{"compound": "GaAlSSe2", "space_group": "Cc", "system": "-4.5% equibiaxial strain in (001)", "method": "DFT-PBEsol", "energy difference ΔE with respect to the unstrained lattice [meV per atom]": 29.51, "mean biaxial stress (tension positive) [GPa]": -5.130}
{"compound": "ordered MgSe0.5Te0.5", "space_group": "P3m1", "system": "shear strain of +6.75% between the [0001] and [1-100] directions", "method": "AM05", "energy difference ΔE with respect to the unstrained lattice [meV per atom]": 4.902, "σ_shear [GPa]": 0.770}
{"compound": "Al4NPAs2", "space_group": "P-42m", "system": "-2% equibiaxial strain in (001)", "method": "DFT (r2SCAN)", "energy difference ΔE with respect to the unstrained lattice [meV per atom]": 7.577, "mean biaxial stress (tension positive) [GPa]": -3.376}
{"compound": "CaZrGeO5", "space_group": "C2/c", "system": "-1.6% equibiaxial strain in (001)", "method": "DFT (r2SCAN)", "energy difference ΔE with respect to the unstrained lattice [meV per atom]": 4.685, "mean biaxial stress (tension positive) [GPa]": -3.571}
{"compound": "MgCdSe2", "space_group": "P-4m2", "system": "-3.6% biaxial strain in the (001) plane, other dimensions held", "method": "DFT (r2SCAN)", "energy difference ΔE with respect to the unstrained lattice [meV per atom]": 27.22, "mean biaxial stress (tension positive) [GPa]": -4.593}
{"compound": "Mg3ZnO4", "space_group": "Pm-3m", "system": "+1% biaxial strain in the (001) plane", "method": "DFT-PBEsol", "energy difference ΔE with respect to the unstrained lattice [meV per atom]": 1.618, "mean biaxial stress (tension positive) [GPa]": 2.949}
{"compound": "tetragonal PbTiO3", "space_group": "P4mm", "system": "+1.2% shear strain between [100] and [001]", "method": "DFT (r2SCAN)", "energy difference ΔE with respect to the unstrained lattice [meV per atom]": 0.344, "σ_shear [GPa]": 0.700}
{"compound": "zinc-blende InSb", "space_group": "F-43m", "system": "+3.6% uniaxial strain along [110], other dimensions held", "method": "GAM", "energy difference ΔE with respect to the unstrained lattice [meV per atom]": 8.049, "uniaxial tensile stress (negative in compression) [GPa]": 1.869}
{"compound": "AlTe", "space_group": "R-3m", "system": "+1.5% biaxial strain in the (0001) plane", "method": "rev-vdW-DF2", "energy difference ΔE with respect to the unstrained lattice [meV per atom]": 3.433, "mean biaxial stress (tension positive) [GPa]": 1.139}
{"compound": "HfGeO4", "space_group": "I41/a", "system": "-1.2% biaxial strain in the (001) plane", "method": "SevenNet-l3i5 (machine-learned potential)", "energy difference ΔE with respect to the unstrained lattice [meV per atom]": 4.163, "mean biaxial stress (tension positive) [GPa]": -5.297}
{"compound": "BeH2", "space_group": "I-42d", "system": "-1.2% uniaxial strain along [100]", "method": "optB86b-vdW", "energy difference ΔE with respect to the unstrained lattice [meV per atom]": 0.304, "uniaxial tensile stress (negative in compression) [GPa]": -0.689}
{"compound": "CsScGeBr6", "space_group": "P312", "system": "shear strain of +4.5% between the [11-20] and [0001] directions", "method": "PET-OMAD-S (machine-learned potential)", "energy difference ΔE with respect to the unstrained lattice [meV per atom]": 1.158, "σ_shear [GPa]": 0.204}
{"compound": "Ruddlesden-Popper Ba2ZrO4", "space_group": "I4/mmm", "system": "-1% uniaxial strain along [100]", "method": "PET-MAD-S 1.6 (machine-learned potential)", "energy difference ΔE with respect to the unstrained lattice [meV per atom]": 1.117, "uniaxial tensile stress (negative in compression) [GPa]": -2.104}
{"compound": "SrAg2S2", "space_group": "I41/amd", "system": "+2% uniaxial strain along [110], other dimensions held", "method": "PET-OMat-S (machine-learned potential)", "energy difference ΔE with respect to the unstrained lattice [meV per atom]": 1.443, "uniaxial tensile stress (negative in compression) [GPa]": 0.914}
{"compound": "Al2BAs3", "space_group": "P3m1", "system": "uniaxially strained by -0.5% along [0001]", "method": "DFT (LDA)", "energy difference ΔE with respect to the unstrained lattice [meV per atom]": 0.290, "uniaxial tensile stress (negative in compression) [GPa]": -0.905}
{"compound": "ordered Cd0.5Zn0.5Sn0.5Ge0.5O2", "space_group": "Pm", "system": "shear strain of +4.5% between the [010] and [001] directions", "method": "MACE-MPA-0 (machine-learned potential)", "energy difference ΔE with respect to the unstrained lattice [meV per atom]": 1.597, "σ_shear [GPa]": 0.702}
{"compound": "BaHgAsH", "space_group": "P4/nmm", "system": "-1.5% biaxial (001) strain at constant perpendicular cell length", "method": "PET-MAD-S 1.6 (machine-learned potential)", "energy difference ΔE with respect to the unstrained lattice [meV per atom]": 3.221, "mean biaxial stress (tension positive) [GPa]": -1.542}
{"compound": "fluorite-type PtSn2", "space_group": "Fm-3m", "system": "+2% biaxial strain in the (111) plane, other dimensions held", "method": "PET-OMAD-S (machine-learned potential)", "energy difference ΔE with respect to the unstrained lattice [meV per atom]": 9.610, "mean biaxial stress (tension positive) [GPa]": 3.240}
{"compound": "ordered Sc0.25Al0.75N", "space_group": "R3m", "system": "+1.5% equibiaxial strain in (0001)", "method": "vdW-DF", "energy difference ΔE with respect to the unstrained lattice [meV per atom]": 6.158, "mean biaxial stress (tension positive) [GPa]": 5.391}
{"compound": "MgLiCuSnS4", "space_group": "I-4", "system": "+3% equibiaxial strain in (001)", "method": "DFT (r2SCAN)", "energy difference ΔE with respect to the unstrained lattice [meV per atom]": 7.096, "mean biaxial stress (tension positive) [GPa]": 1.733}
{"compound": "face-centered cubic gold", "system": "uniaxially strained by +3% along [001]", "method": "DFT (r2SCAN)", "remark": "doubtful: the k-mesh, or the interpolation on it, may be too coarse", "energy difference ΔE with respect to the unstrained lattice [meV per atom]": 0.833}
{"compound": "rhombohedral alite (tricalcium silicate)", "system": "-2.4% equibiaxial strain in (10-10)", "method": "PET-OMAD-S+D3(BJ) (machine-learned potential)", "energy difference ΔE with respect to the unstrained lattice [meV per atom]": 9.211, "mean biaxial stress (tension positive) [GPa]": -4.858}
{"compound": "thortveitite-type scandium pyrogermanate", "space_group": "C2/m", "system": "-1.5% equibiaxial strain in (100)", "method": "rigid-ion Morse (force field)", "energy difference ΔE with respect to the unstrained lattice [meV per atom]": 4.667, "mean biaxial stress (tension positive) [GPa]": -3.988}
{"compound": "Al2BP2As", "space_group": "P3m1", "system": "-0.5% equibiaxial strain in (10-10)", "method": "DFT-PBEsol", "energy difference ΔE with respect to the unstrained lattice [meV per atom]": 0.616, "mean biaxial stress (tension positive) [GPa]": -1.058}